First-principles data

According to r2SCAN, Sr3LaPd8 (space group R3m, rhombohedral) has a states at the Fermi level per eV per atom of its element (Sr 4d) of 0.44, a states at the Fermi level per eV per atom of its element (La 5d) of 1.04, a states at the Fermi level per eV per atom of its element (La 4f) of 0.066 and a states at the Fermi level per eV per atom of its element (Pd 4d) of 0.31. According to r2SCAN, La4Ni2Rh (space group Fdd2, orthorhombic) has a states at the Fermi level per eV per atom of its element (La 5d) of 1.05, a states at the Fermi level per eV per atom of its element (La 4f) of 0.12, a states at the Fermi level per eV per atom of its element (Ni 3d) of 0.29 and a states at the Fermi level per eV per atom of its element (Rh 4d) of 0.27.